Al2 O5 Sn1 in Cmcm by r²SCAN shifted to the HSE06 gap → static index of refraction (electronic only) 1.76, clamped-ion dielectric permittivity ε(∞) 3.08, n at 589 nm 1.78, optical birefringence (λ → ∞) 0.068, optical anisotropy Δn (589 nm) 0.073, reciprocal dispersive power 53
CuGa2(SeO3)4 in P21/c by r²SCAN+rVV10 shifted to the HSE06 gap → static index of refraction (electronic only) 1.82, clamped-ion dielectric permittivity ε(∞) 3.32, n at 589 nm 1.85, optical birefringence (λ → ∞) 0.033, optical anisotropy Δn (589 nm) 0.037, reciprocal dispersive power 44